Computed values

amorphous In-Ga-Zn oxide (In:Ga:Zn = 3:1:2), O atom (bonded to 3 In and 1 Zn; 2.72 Å from the defect) at interstitial H (charge -1; as a hydroxyl; nearest metals Zn at 2.4 Å, Zn at 2.4 Å, Zn at 2.5 Å, In at 2.8 Å and In at 2.9 Å) by LAK on r2SCAN geometries (remark: such values missed their lab check; a learned potential made the glass; metals trap two of the electrons, and in HSE06 such forms are almost never as stable as charge +1) -> oxygen-17 quadrupolar coupling C_Q 1.92 MHz
zinc-blende gallium monoarsenide, Ba_Ga, defect charge -1, Ba in a relaxed off-site position, scattering by free carriers excluded, 1e20 defects per cm³, at 300 K within the RTA by PBEsol (partly with r2SCAN force constants) + T-matrix and Boltzmann transport (remark: the same calculation in r2SCAN missed its lab check on dopants that give free carriers; the defect's scattering is probably a little low; from a small supercell, whose images affect the defect strongly; rough, as an atom is too loosely held to be harmonic) -> 50% accumulation frequency of the lattice thermal conductivity 2.1 THz, phonon mean free path at 50% cumulative thermal conductivity 45 nm
model native oxide of Mo: a-MoO₃, 4.1 OH nm⁻², reaction MoCl5 → MoCl4* + Cl* at a full inhibitor layer of 3-hexyne (bound by hexyne + H* → C6H11*; 2.7 per nm²), 1.46 nm² of surface per supercell by r2SCAN+rVV10 (remark: an unconfirmed saddle; may be too low, as electrons probably enter the slab's coarsely sampled conduction band; one patch of a glass that a learned potential made) -> Bader net atomic charge of the reacting O at the saddle point -0.91 e, Bader net atomic charge of the reacting Cl at the saddle point -0.51 e
wurtzite GaN (P63mc), Ga on N's site, net spin 2 μB at charge +2 and 3 μB at charge +1 by DD-r2SCAN -> ε(+1/+2) − Ev 1.32 eV, Ec − ε(+1/+2) 2.37 eV
a-InGaZnO (In:Ga:Zn = 2:1:3), H that isn't a hydroxyl's at an O vacancy holding one H (charge 0; with one electron trapped on metals) by LAK on r2SCAN geometries (remark: not checked against measurements; a learned potential made the glass; such forms are almost never the stable ones; most sites may ionize in a larger cell) -> mean ¹H A_iso over 6 sites 57 MHz, ¹H hyperfine Fermi contact term (minimum over 6 sites) 13 MHz, ¹H Fermi contact hyperfine coupling (highest of 6 sites) 122 MHz, SD (1σ) of ¹H a_iso over 6 sites 44 MHz
clean AlN(101̄0) surface, Cl atom (in Cl3Si; bonded to Si, and to Al of the surface) of reacted SiCl4 (split into Cl3Si (on Al and N) and Cl (on Al)), surface concentration Γ = 1.08 nm⁻² by HSE06 ΔSCF on r2SCAN+rVV10 geometries (remark: not checked against measurements; other products may be lower) -> Cl 2p3/2 XPS chemical shift referenced to the Cl atom bonded to Si in the free SiCl₄ molecule -1.27 eV
H₂S adsorbed on Ru(0001) bearing a monolayer H overlayer in fcc hollows, molecular adsorption, coverage 0.99 nm⁻² by r2SCAN+rVV10 -> nearest nonbonded approach of adsorbate S to surface Ru 3.84 angstrom, largest S-H bond length change upon adsorption 0.002 angstrom
polar orthorhombic (Pca21) ZrO2 with Ce on 3.12% of the cation sites, stress-free, one quasi-random Zr31CeO64 cell by PBEsol (remark: not checked against measurements) -> calculated band gap (counting any defect levels) 2.13 eV
a-InGaZnO (In:Ga:Zn = 2:2:1), O atom (bonded to 1 In and 2 Ga; 3.86 Å from the defect) at interstitial H (charge -1; as H on metal; nearest metals In at 1.7 Å, Ga at 2.5 Å, Ga at 2.6 Å, Zn at 3.2 Å and Ga at 3.3 Å) by HSE06 on r2SCAN geometries (remark: such values missed their lab check; a learned potential made the glass; usually not the lowest form at this charge; includes a lasting rearrangement of the glass) -> oxygen-17 quadrupolar coupling C_Q 4.83 MHz
Ge(111):H (1 H per top Ge), etch step (*Ge)SiHF2 + H2O(g) → *GeH + SiHF2(OH)(g) (H2O breaking the last Si-Ge back bond), simulation box with 1.25 nm² in-plane area by rev-vdW-DF2//r2SCAN+rVV10 (remark: r2SCAN+rVV10 missed its lab check on barriers) -> activation barrier relative to the adsorbed reactants 1.01 eV, ΔE‡ measured from the separated reactants 0.79 eV, transition-state energy relative to the adsorbed products 1.72 eV, maximum energy increase from any state to any later state along the reaction path, counting desorption 1.01 eV
decomposition of adsorbed Mo(CO)₃ to adsorbed Mo(CO)₂ and adsorbed CO on the Mo(110) surface by rev-vdW-DF2 -> dTS(Mo-C), breaking bond 2.82 angstrom, magnitude of the TS imaginary frequency with the slab atoms held fixed 103 cm⁻¹, net Bader charge of the adsorbate at the transition state -2.39 e, ΔE_ZPE‡ for the forward reaction -0.01 eV
titanium trialuminide (No. 139), Co_Ti, Al3Ti-type structure by RPBE (remark: it's magnetic in only some functionals) -> m_loc(Co defect), sign relative to the total moment of the cell 0.68 Bohr magnetons
electron-induced loss of a singly charged chlorine cation from gas-phase CoClBr₂ leaving neutral CoBr₂ and 2 free electrons by B2GP-PLYP-D3(BJ)//ωB97X-D3(BJ) (remark: not checked against measurements) -> minimum energy thermochemically required for the reaction at 0 K 14.67 eV
titanium monosilicide (No. 62), free-standing 1.3 nm thick (100) film, 16-atomic-layer slab, Ti-terminated on both sides, unrelaxed spacing of 0.86 Å to the subsurface Si layer by RPBE on rescaled r2SCAN geometries (remark: this method missed its lab check on elements' work functions) -> WF 2.81 eV
gas-phase ion-pair formation e⁻ + Hf(NMe2)2(OH)2 → Hf(NMe2)2(OH)⁺ + OH⁻ + e⁻ by PBE0-D3(BJ)//ωB97X-D3(BJ) (remark: not checked against measurements) -> minimum energy thermochemically required for the reaction at 0 K 9.52 eV
SiHMe3 adsorbed on α-cristobalite SiO2(101) with 4.9 Si-CH3 per nm², molecular adsorption, coverage 0.61 nm⁻² by RPBE-D3//r2SCAN+rVV10 (remark: not checked against measurements) -> adsorption energy (negative if bound) -0.36 eV
wurtzite AlN co-doped with Ca (4.17% of cation sites) and Ti (4.17% of cation sites), σ = 0, Al₄₄Ca₂Ti₂N₄₈ SQS (one configuration), homogeneous P reversal, wurtzite → h-BN-like → inverted wurtzite by r2SCAN+rVV10 (remark: this method missed its lab check; real films switch at far lower fields) -> intrinsic Ec from the steepest slope of the path (forward) 27.5 MV/cm, backward-switching intrinsic Ec, from the steepest gradient of the energy–polarization path 27.5 MV/cm
amorphous InGaZnO4 (cooled at 270 K/ps), O atom (bonded to 1 In and 2 Ga; 3.18 Å from the defect) at an O vacancy holding one H (charge +1; as H on metal; the missing O was bonded to 1 In, 1 Ga and 1 Zn; nearest metals Ga at 2.0 Å, In at 2.1 Å, Zn at 2.7 Å, In at 3.1 Å and Ga at 3.4 Å) by LAK on r2SCAN geometries (remark: such values missed their lab check; a learned potential made the glass) -> oxygen-17 quadrupolar coupling C_Q 5.18 MHz
*AlH(CH₃)₂Cl → *Al(CH₃)₂Cl + *H on the Al/Ir-terminated IrAl(110) facet by rev-vdW-DF2 (remark: this method puts whole depositions too far uphill; a bond is so stretched that an adsorbate may be little more than its pieces) -> reaction energy E_rxn, non-interacting separate adsorbates -0.08 eV
monoclinic gallium sesquioxide, Be_Ga–C_O complex, charge +3, at a 6-fold site of Ga and a 4-fold site of O, C1 but nearly Cs symmetry, local vibrational mode: the 3rd highest of 3, mainly a stretch of O-Be by PBEsol at r2SCAN's lattice (remark: its lab check passed, but had no case like this) -> harmonic vibrational frequency 885 cm⁻¹
gas-phase DI channel e⁻ + CF₂ClI → 2e⁻ + CF₂Cl⁺ + I by PBE0-D3(BJ)//ωB97X-D3(BJ) -> minimum energy thermochemically required for the reaction at 0 K 10.54 eV
monolayer H-terminated Si(111) (one H per top Si atom) after adsorbing 0.9 HCl molecules per nm², reaction HCl(g) → HCl(surface, split or whole), periodic surface cell, 1.15 nm² in area by HSE06//r2SCAN+rVV10 (remark: r2SCAN+rVV10 missed its lab check on metals; a rebuilt layer, which a real surface needn't reach) -> mean ΔE_rxn from zero up to this coverage -0.06 eV
amorphous WO3 with 4.1 OH per nm² (a model of tungsten's native oxide), butanal adsorbed, 1.46 nm² cell by transition-state theory on ωB97M-V//r2SCAN+rVV10 (remark: not checked against measurements; one patch of a glass that a learned potential made) -> Ea(molecular desorption, 250 °C) in the Arrhenius rate law 0.94 eV, 150 °C rate constant for desorption as the intact molecule, as log10(k/s⁻¹) 6.2, 250 °C rate constant for desorption as the intact molecule, as log10(k/s⁻¹) 8.3, 350 °C rate constant for desorption as the intact molecule, as log10(k/s⁻¹) 9.7, 450 °C rate constant for desorption as the intact molecule, as log10(k/s⁻¹) 10.8
the gas-phase protolysis SiHCl3 + N2H4 → SiHCl2NHNH2 + HCl by ωB97X-D3(BJ) -> Si-N bond length in the first product (bond formed by the reaction) 1.70 angstrom, Mayer bond order between the newly bonded Si and N atoms in the first product 1.25, q_Hirshfeld(Si) in product 1 0.38 e, d(H–Cl) of the new bond in the second product 1.28 angstrom, H–Cl Mayer bond order in the second product (new bond) 0.99
+2 charge state of the peroxide created when holes self-trap in amorphous 5:1:6 In-Ga-Zn oxide, on atoms within a few Å of an O site at the top of the valence band, originally bonded to Ga at 1.88 Å, Zn at 2.00 Å, In at 2.15 Å, Zn at 2.17 Å by HSE06 (relaxed in HSE06) (remark: a learned potential made the glass; not checked against measurements, and a related check on crystals missed; one site in one model; includes a lasting rearrangement of the glass) -> effective Hubbard correlation energy U of the defect -1.22 eV
H-covered Si(001)-2×1, with its top two layers of Ge, reaction H* + H* → H2(g) (recombinative desorption) at the two atoms of one dimer (Ge-H and Ge-H), slab model with a 2.36 nm² lateral cell by HSE06-D3(BJ)//r2SCAN+rVV10 (remark: r2SCAN+rVV10 missed its lab check on barriers; a higher saddle may lie on the way; a lower path may exist; other bonds change too; the surface rearranged as it relaxed) -> activation energy 2.28 eV, barrier for the back reaction of the adsorbed products 0.95 eV
bare Ir(111), Cl atom (in Cl4Ta; bonded to Ta) of the adsorbed product of the step TaCl5 → TaCl4* + Cl*, coverage 0.98 per nm² by RPBE ΔSCF on r2SCAN+rVV10 geometries (remark: not checked against measurements; the product may have lower forms) -> Cl 2p3/2 binding energy shift relative to the average over inequivalent Cl atoms bonded to Ta in gas-phase TaCl₅, with the adsorbate-free surface's work function added -1.99 eV
gas-phase reaction [Hf(SMe)4]2 → 2 Hf(SMe)4 by a collision-limit estimate on PBE0-D3(BJ) (remark: not checked against measurements) -> upper bound on log10(k∞/s⁻¹) at 200 °C 0.7, upper bound on log10(k∞/s⁻¹) at 300 °C 4.1, upper bound on log10(k∞/s⁻¹) at 400 °C 6.3
an isolated pair of neutral V and Hf atoms, lowest electronic state found, spin-unrestricted by scalar-relativistic r2SCAN -> net unpaired electron count at an internuclear distance of 1.3 Å 1, net unpaired electron count at an internuclear distance of 1.4 Å 1, net unpaired electron count at an internuclear distance of 1.6 Å 3, net unpaired electron count at an internuclear distance of 1.8 Å 3, net unpaired electron count at an internuclear distance of 2 Å 3
amorphous In-Ga-Zn oxide (In:Ga:Zn = 10:1:1), Zn atom (bonded to 4 O; 2.57 Å from the defect) at interstitial H (charge -1; as a hydroxyl; nearest metals In at 2.6 Å, Zn at 2.6 Å, In at 2.7 Å, In at 2.8 Å and Zn at 2.9 Å) by r2SCAN (remark: not checked against measurements; a learned potential made the glass; it may ionize in a larger cell; metals trap two of the electrons, and in HSE06 such forms are almost never as stable as charge +1; without the cell's charged background, about 0.2 eV higher per unit of positive charge; with the core hole its sign may differ) -> ΔEB(Zn 1s, initial state) with respect to the pristine-film Zn average -0.02 eV, initial-state zinc 1s core-electron binding energy minus that of the same atom without the defect 0.15 eV
polar orthorhombic (Pca21) Hf0.5Zr0.5O2 with Y on 12.5% of the cation sites and compensating vacancies on 3.12% of the O sites, (111) film at +2% biaxial strain, one quasi-random Hf14Zr14Y4O62 cell, single domain, axis 1 the long one and 3 along the polarization as counted from fluorite by PBEsol (remark: not checked against measurements; the polar phase is strongly distorted) -> piezoelectric constant e33 -0.32 C/m², piezoelectric constant e31 -0.95 C/m², piezoelectric constant e32 -1.37 C/m², piezoelectric constant e15 0.10 C/m², piezoelectric constant e24 0.95 C/m²
isolated system of one neutral lithium atom and one neutral antimony atom, CM-frame energies, classical scattering off the repulsive wall of the lowest electronic state found by scalar-relativistic LDA (remark: not checked against measurements) -> momentum-transfer cross section at 100 eV 2.19 Å², momentum-transfer cross section at 300 eV 1.17 Å², momentum-transfer cross section at 1000 eV 0.488 Å², momentum-transfer cross section at 3000 eV 0.196 Å²